Formula	Space group	System	Functional	Remark	Result
MgCdSSe	P3m1	neutral Se-on-S antisite, 36-atom cell, from the pure elements	revPBE	doubtful: it includes the strain energy of another functional's geometry	E_form 0.3 eV
Ti3SeS2	P-6m2	Hf-on-Ti substitution (next to 3 S and 3 Se), 1 in every 12 substituted	revPBE	-	mean density of states in a window of roughly ±0.4 eV centred on E_F 0.353 states/eV per atom